First-principles data

According to r2SCAN meta-GGA, a-Si₁₆.₄Al₉.₃B₈.₆Zn₃O₆₂.₇ (remark: a learned potential made the glass) has a static dielectric constant of 5.166. At the r2SCAN meta-GGA level, a-Si₁₅B₁₀.₄Ge₆.₄Al₃.₉O₆₄.₃ (remark: a learned potential made the glass) shows a static dielectric constant of 4.353. According to r2SCAN meta-GGA, a-Zr₂₀.₁Hf₇.₈La₄.₁Ti₂O₆₆ (remark: a learned potential made the glass) has a static dielectric constant of 23.113. At the r2SCAN meta-GGA level, amorphous Ge25As22Se53 (remark: a learned potential made the glass) shows a static dielectric constant of 10.829. At the r2SCAN meta-GGA level, a-Ta₁₅Si₈La₆.₁Hf₂.₉O₆₈.₂ (remark: a learned potential made the glass) shows a static dielectric constant of 13.766. According to r2SCAN meta-GGA, amorphous Zr59Nb11Te30 oxide (remark: a learned potential made the glass) has a static dielectric constant of 17.272. According to r2SCAN meta-GGA, a-Si₂₃.₉Ge₅.₅B₄.₈O₆₅.₉ (remark: a learned potential made the glass) has a static dielectric constant of 4.061. According to r2SCAN meta-GGA, amorphous germanium-arsenic-antimony-selenium (9 at.% Ge, 24 at.% As, 21 at.% Sb and 46 at.% Se) (remark: a learned potential made the glass) has a static dielectric constant of 16.333. At the r2SCAN meta-GGA level, amorphous antimony-selenium (59 at.% Sb and 41 at.% Se) (remark: a learned potential made the glass) shows a static dielectric constant of 34.514. According to r2SCAN+rVV10, amorphous germanium-tellurium-sulfur (24 at.% Ge, 26 at.% Te and 50 at.% S) (remark: a learned potential made the glass) has a static dielectric constant of 8.99. At the r2SCAN meta-GGA level, amorphous germanium-antimony-tellurium (39 at.% Ge, 16 at.% Sb and 45 at.% Te) (remark: a learned potential made the glass) shows a static dielectric constant of 32.417. According to r2SCAN meta-GGA, a-Sn₂₅.₄Zn₇W₂.₄O₆₅.₂ (remark: a learned potential made the glass) has a static dielectric constant of 15.711. According to r2SCAN meta-GGA, amorphous Si89Ca11 oxide (remark: a learned potential made the glass) has a static dielectric constant of 5.012. At the r2SCAN meta-GGA level, a-Al₂₆Zr₆Ti₃.₈Hf₁.₉O₆₂.₃ (remark: a learned potential made the glass) shows a static dielectric constant of 12.692. At the r2SCAN meta-GGA level, 62TiO₂–20SiO₂–18ZnO glass (mol%) (remark: a learned potential made the glass) shows a static dielectric constant of 19.752. At the r2SCAN meta-GGA level, amorphous Ge27Sb7Se56Te10 (remark: a learned potential made the glass) shows a static dielectric constant of 11.498.